CdZnI3Br (space group P1) by r2SCAN+D3(BJ) → lowest zone-centre optic mode frequency (negative when imaginary) 30.19 cm-1